Within HSE, Ga2AlIn2Sc2N7 (space group Cm) (remark: doubtful: the cell and its end members may not have kept one structure) is found to have an enthalpy of mixing ΔH_mix from the Cm end members Sc2In2Ga3N7 and Sc2In2Al3N7 of 1.737 meV/atom.